Simulation summary

Q: What does PET-OMAD-S (machine-learned potential) give for Zn2PSb3 [Cmc21]?
A: The lowest optical phonon frequency at Γ (imaginary shown as negative) is 24.91 cm⁻¹.